{"compound": "NaLiSb2Se4", "space_group": "Pmm2", "system": "uniaxial strain ε = +2% along [001]", "method": "DFT (PBE)", "strain-induced change in total energy [meV atom⁻¹]": 0.765, "axial stress under uniaxial loading (tensile positive) [GPa]": 0.464}
{"compound": "calcium dichloride", "system": "free-standing 2D crystal, -3% in-plane uniaxial strain perpendicular to the shortest lattice vector", "method": "DFT-LDA", "strain-induced change in total energy [meV atom⁻¹]": 3.248, "uniaxial membrane stress (negative in compression) [N/m]": -0.762}
{"compound": "cubic potassium hexabromostannate(IV)", "space_group": "Fm-3m", "system": "(001) in-plane biaxial strain of +1.6%", "method": "SevenNet-0 (machine-learned potential)", "strain-induced change in total energy [meV atom⁻¹]": 0.623, "mean in-plane stress σ∥ (positive = tensile) [GPa]": 0.168}
{"compound": "GeSi5C5Sn", "space_group": "P3m1", "system": "+1% biaxial strain in the (0001) plane, other dimensions held", "method": "PET-OMat-S (machine-learned potential)", "strain-induced change in total energy [meV atom⁻¹]": 2.574, "mean in-plane stress σ∥ (positive = tensile) [GPa]": 3.196}
{"compound": "CdZnTe2", "space_group": "P3m1", "system": "+1.6% biaxial strain in (0001), no Poisson relaxation", "method": "MACE-MPA-0+D3(BJ) (machine-learned potential)", "strain-induced change in total energy [meV atom⁻¹]": 5.130, "mean in-plane stress σ∥ (positive = tensile) [GPa]": 1.543}
{"compound": "B2 VMn", "system": "-3% biaxial strain in (001), no Poisson relaxation", "method": "PET-OMat-S (machine-learned potential)", "strain-induced change in total energy [meV atom⁻¹]": 40.47, "mean in-plane stress σ∥ (positive = tensile) [GPa]": -19.68}
{"compound": "ε-FeSi-type nickel monosilicide", "system": "+1.6% biaxial strain in (001), no Poisson relaxation", "method": "PET-MAD-S 1.6 (machine-learned potential)", "strain-induced change in total energy [meV atom⁻¹]": 5.632, "mean in-plane stress σ∥ (positive = tensile) [GPa]": 4.869}
{"compound": "SnGeSi", "space_group": "P-3m1", "system": "uniaxial strain ε = -2.25% along [11-20]", "method": "PET-OMAD-S (machine-learned potential)", "strain-induced change in total energy [meV atom⁻¹]": 3.330, "axial stress under uniaxial loading (tensile positive) [GPa]": -1.884}
{"compound": "Pb4SnSe5", "space_group": "I4/mmm", "system": "(001) in-plane biaxial strain of +1%", "method": "PET-OMAD-S (machine-learned potential)", "strain-induced change in total energy [meV atom⁻¹]": 2.278, "mean in-plane stress σ∥ (positive = tensile) [GPa]": 1.266}
{"compound": "Na2CdSnSe4", "space_group": "C2/m", "system": "-1.5% biaxial strain in the (010) plane", "method": "DFT-LDA", "strain-induced change in total energy [meV atom⁻¹]": 2.740, "mean in-plane stress σ∥ (positive = tensile) [GPa]": -1.312}
{"compound": "RuCuAl4", "space_group": "I422", "system": "uniaxial strain ε = +0.5% along [110]", "method": "SevenNet-l3i5 (machine-learned potential)", "strain-induced change in total energy [meV atom⁻¹]": 0.113, "axial stress under uniaxial loading (tensile positive) [GPa]": 0.457}
{"compound": "ScGe2SbS5", "system": "sheet, -2% biaxial strain in its plane", "method": "DFT (PBE)", "strain-induced change in total energy [meV atom⁻¹]": 7.273, "average in-plane stress (tensile positive) [N/m]": -3.998}
{"compound": "TaSF2", "space_group": "P4/mmm", "system": "(001) in-plane biaxial strain of +2%", "method": "PET-MAD-S 1.6 (machine-learned potential)", "strain-induced change in total energy [meV atom⁻¹]": 12.34, "mean in-plane stress σ∥ (positive = tensile) [GPa]": 4.906}
{"compound": "Bi4NO4Br", "space_group": "C2/m", "system": "uniaxial strain ε = -3% along [010]", "method": "PET-OMat-S+D3(BJ) (machine-learned potential)", "strain-induced change in total energy [meV atom⁻¹]": 6.152, "axial stress under uniaxial loading (tensile positive) [GPa]": -3.665}
{"compound": "ZrPt3Se8", "space_group": "P2/m", "system": "(001) in-plane biaxial strain of +1.6%", "method": "vdW-DF", "remark": "doubtful: it relaxed to a cell whose proportions differ from the given one's by over 8%", "strain-induced change in total energy [meV atom⁻¹]": 4.763, "mean in-plane stress σ∥ (positive = tensile) [GPa]": 1.776}
{"compound": "ZrWMo", "space_group": "Imma", "system": "-0.5% biaxial strain in the (001) plane", "method": "MACE-MPA-0 (machine-learned potential)", "strain-induced change in total energy [meV atom⁻¹]": 0.753, "mean in-plane stress σ∥ (positive = tensile) [GPa]": -1.309}
{"compound": "SrPbTi2O6", "space_group": "Pmm2", "system": "+4.5% shear strain between [001] and [100]", "method": "MACE-MPA-0 (machine-learned potential)", "strain-induced change in total energy [meV atom⁻¹]": 5.101, "shear stress [GPa]": 2.930}
{"compound": "indium(II) telluride", "space_group": "P-6m2", "system": "+1.5% biaxial strain in (0001), no Poisson relaxation", "method": "PBE+D4", "strain-induced change in total energy [meV atom⁻¹]": 3.472, "mean in-plane stress σ∥ (positive = tensile) [GPa]": 0.922}
{"compound": "Mg3PAs", "space_group": "Pmm2", "system": "+3% biaxial strain in (001), no Poisson relaxation", "method": "r2SCAN meta-GGA", "strain-induced change in total energy [meV atom⁻¹]": 16.35, "mean in-plane stress σ∥ (positive = tensile) [GPa]": 3.649}
{"compound": "Zn2PBr", "space_group": "R3m", "system": "(0001) in-plane biaxial strain of -1%", "method": "DFT-LDA", "strain-induced change in total energy [meV atom⁻¹]": 2.503, "mean in-plane stress σ∥ (positive = tensile) [GPa]": -1.667}
{"compound": "NbW2Mo3C6", "space_group": "P3m1", "system": "uniaxial strain ε = +4.5% along [11-20]", "method": "MACE-MPA-0 (machine-learned potential)", "strain-induced change in total energy [meV atom⁻¹]": 28.51, "axial stress under uniaxial loading (tensile positive) [GPa]": 19.01}
{"compound": "NaCl-type silver monochloride", "system": "+2.4% biaxial strain in (111), no Poisson relaxation", "method": "PBE+D3(BJ)", "strain-induced change in total energy [meV atom⁻¹]": 7.178, "mean in-plane stress σ∥ (positive = tensile) [GPa]": 2.141}
{"compound": "K4ZnP2", "space_group": "R-3m", "system": "+4.5% biaxial strain in the (0001) plane, other dimensions held", "method": "DFT (PBEsol)", "remark": "doubtful", "strain-induced change in total energy [meV atom⁻¹]": 16.42}
{"compound": "indium sesquitelluride", "system": "free-standing 2D crystal, under an in-plane biaxial strain of +0.75%", "method": "SevenNet-0 (machine-learned potential)", "strain-induced change in total energy [meV atom⁻¹]": 0.623, "average in-plane stress (tensile positive) [N/m]": 0.406}
{"compound": "Li4AgCl5", "space_group": "R-3m", "system": "-1% uniaxial strain along [11-20]", "method": "DFT (PBE)", "strain-induced change in total energy [meV atom⁻¹]": 0.284, "axial stress under uniaxial loading (tensile positive) [GPa]": -0.431}
{"compound": "ZnHfO3", "space_group": "R3c", "system": "[11-20]–[0001] shear strain: +1.5%", "method": "DFT (PBEsol)", "strain-induced change in total energy [meV atom⁻¹]": 0.640, "shear stress [GPa]": 1.196}
{"compound": "lead(II) oxalate", "space_group": "P-1", "system": "(001) in-plane biaxial strain of +1%", "method": "rev-vdW-DF2", "strain-induced change in total energy [meV atom⁻¹]": 0.269, "mean in-plane stress σ∥ (positive = tensile) [GPa]": 0.508}
{"compound": "Ga2TiO5", "space_group": "C2/c", "system": "uniaxial strain ε = -0.8% along [010]", "method": "DFT (PBE)", "strain-induced change in total energy [meV atom⁻¹]": 0.480, "axial stress under uniaxial loading (tensile positive) [GPa]": -1.694}
{"compound": "Nb2W5", "space_group": "C2/m", "system": "-0.5% biaxial strain in the (010) plane", "method": "MACE-MPA-0 (machine-learned potential)", "strain-induced change in total energy [meV atom⁻¹]": 1.256, "mean in-plane stress σ∥ (positive = tensile) [GPa]": -2.449}
{"compound": "hcp Mg", "space_group": "P63/mmc", "system": "+1.5% uniaxial strain along [11-20]", "method": "EAM (force field)", "strain-induced change in total energy [meV atom⁻¹]": 0.896, "axial stress under uniaxial loading (tensile positive) [GPa]": 0.827}
{"compound": "YScTa2O8", "space_group": "P2", "system": "uniaxial strain ε = +1.5% along [100]", "method": "MACE-MPA-0 (machine-learned potential)", "strain-induced change in total energy [meV atom⁻¹]": 1.358, "axial stress under uniaxial loading (tensile positive) [GPa]": 2.383}
{"compound": "Pb3SnS4", "space_group": "P4/mmm", "system": "+2.4% biaxial strain in the (110) plane", "method": "LAK", "strain-induced change in total energy [meV atom⁻¹]": 12.08, "mean in-plane stress σ∥ (positive = tensile) [GPa]": 2.736}